Computed values

According to PBE0-D3(BJ)/SMD//B3LYP-D4 with 12 explicit outer waters, the reaction [In(NH3)4(H2O)2]³⁺ + NH3 ⇌ [In(NH3)5(H2O)]³⁺ + H2O in aqueous solution (remark: the same calculation in ωB97M-V/SMD missed its lab check; the method's mean absolute error on like measurements is 2.2 log units) has a lg K for complex formation at 25 °C of 3.3.
At the r2SCAN-D4/SMD//B3LYP-D4 with no outer waters level, the aqueous equilibrium [In(H2O)6]³⁺ + C4H5NO4²⁻ ⇌ [In(C4H5NO4)(H2O)4]⁺ + 2 H2O (ligand, in any protonation state: iminodiacetate) (remark: the same calculation in ωB97M-V/SMD missed its lab check; the method's mean absolute error on like measurements is 8.8 log units) shows a lg K for complex formation at 25 °C of 29.1.
According to r2SCAN-D4/SMD//B3LYP-D4 with 12 explicit outer waters, the ligand exchange [Co(H2O)6]²⁺ + C2H4NO2⁻ ⇄ [Co(C2H4NO2)(H2O)4]⁺ + 2 H2O in aqueous medium (ligand, in any protonation state: acetohydroxamate) (remark: the same calculation in ωB97M-V/SMD missed its lab check; the method's mean absolute error on like measurements is 1.9 log units) has a lg K for complex formation at 25 °C of 8.2.
At the ωB97M-V/C-PCM//B3LYP-D4 with no outer waters level, the ligand exchange [Cu(H2O)6]²⁺ + C6H4NO2⁻ ⇄ [Cu(C6H4NO2)(H2O)4]⁺ + 2 H2O in aqueous medium (ligand, in any protonation state: picolinate) (remark: the same calculation in ωB97M-V/SMD missed its lab check) shows a lg K for complex formation at 25 °C of 22.0.